We ran HSE06 hybrid DFT on the (11-20) hexagonal Gd2O2S surface (P-3m1, no. 164) (film thickness 7.6 Å) and found that its highest spin moment of any atom is 6.912 μ_B. When a (110) thin film of K2NiO2 (about 11 Å thick, with iron in place of the outermost nickel) is calculated with r2SCAN meta-GGA, the highest spin moment of any atom is 3.332 μ_B. We ran r2SCAN meta-GGA on the point defect Cs(K) in ordered K0.5Na0.5RuO3 (C2/c, no. 15) (1/4 substitution) (remark: not the ground state) and found that its highest spin moment of any atom is 0.485 μ_B. When MoOCl3 (P21/c, no. 14) is calculated with rVV10, the highest spin moment of any atom is 0.442 μ_B.